{"compound": "Ba4CePu3O12", "space_group": "#8", "method": "r2SCAN+U", "other spins edge below the valence band top [eV]": 1.45, "other spins edge above the conduction band bottom [eV]": 0.02}
{"compound": "Na2TlCeBr6", "space_group": "R3", "method": "r2SCAN+U", "other spins edge below the valence band top [eV]": 0.79, "other spins edge above the conduction band bottom [eV]": 0.85}